DFT results

Task: estimate the r2SCAN+rVV10 result for a free-standing (-111) film of 6 cation layers cut from monoclinic (P21/c) Hf0.5Zr0.5O2 (Hf and Zr in alternate planes, bare, doped with 2 N for O and 1 O vacancy per 44 Å² cell, dopants in the outermost cation layer) (remark: this method missed its lab check).
Answer: E_seg relative to the film center (negative favors segregation) -0.519 eV per N

Q: What does PBEsol on r2SCAN+rVV10 geometries give for a freestanding (001)-oriented HfO2 thin film 6 cation layers thick, cut from the ferroelectric orthorhombic Pca2_1 phase (polar axis c, 1×2 cell, with 2 × (OH⁻ added on the positive face and H⁺ added on the negative face), doped with 1 N for O and 1 F for O per 52 Å² cell, dopants in the outermost cation layer at the polarization's positive face) (remark: the same calculation in r2SCAN+rVV10 missed its lab check; includes a lasting rearrangement of the host)?
A: The E_seg relative to the film center (negative favors segregation) is -1.070 eV per N.

Q: What does LDA on r2SCAN+rVV10 geometries give for a freestanding (001)-oriented ZrO2 thin film 6 cation layers thick, cut from the ferroelectric orthorhombic Pca2_1 phase (polar axis c, 1×2 cell, with 2 × (OH⁻ added on the positive face and H⁺ added on the negative face), doped with 2 N for O and 1 O vacancy per 53 Å² cell, dopants in the outermost cation layer at the polarization's positive face) (remark: the same calculation in r2SCAN+rVV10 missed its lab check; includes a lasting rearrangement of the host; the doped film is only metastable with the dopants in the middle)?
A: The E_seg relative to the film center (negative favors segregation) is -0.975 eV per N.